Formula; System; Method; Remark; Change in the electron barrier on polarization switching (pointing away from the electrode minus toward it) [eV]
SrIrO₃(001)/wz-GaN(0001)/SrIrO₃(001) heterostructure in short circuit with IrO₂ electrode termination at both interfaces; 8 cation planes, cubic perovskite SrIrO₃ electrodes strained to the film, single domain; spin-polarized r2SCAN+rVV10 on geometries relaxed without spin; "the same calculation in r2SCAN+rVV10 missed its lab check; an electrode reconstructed; an interface reacted; sensitive to spin; includes any change in the interface's bonding"; -0.03
a shorted capacitor of wurtzite Al0.67Sc0.33N (0001) between Ru(0001) electrodes; 8 cation planes thick, ordered alloy with zigzag chains of the rarer cation, hcp Ru strained to fit the film, abrupt single-domain model, with 1/3 N added for each outermost cation at its top interface, at the bottom electrode; RPBE on r2SCAN+rVV10 geometries; "the same calculation in r2SCAN+rVV10 missed its lab check; includes any change in the interface's bonding"; -0.28